Calculated properties

According to r2SCAN+rVV10, glassy Si0.72Ca0.28O1.72 (remark: a learned potential made the glass) has a phonon heat capacity C_v(100 K) in the harmonic approximation of 0.283 J g⁻¹ K⁻¹, a phonon heat capacity C_v(150 K) in the harmonic approximation of 0.434 J g⁻¹ K⁻¹, a phonon heat capacity C_v(200 K) in the harmonic approximation of 0.555 J g⁻¹ K⁻¹, a phonon heat capacity C_v(250 K) in the harmonic approximation of 0.653 J g⁻¹ K⁻¹, a phonon heat capacity C_v(300 K) in the harmonic approximation of 0.733 J g⁻¹ K⁻¹ and a phonon heat capacity C_v(400 K) in the harmonic approximation of 0.852 J g⁻¹ K⁻¹.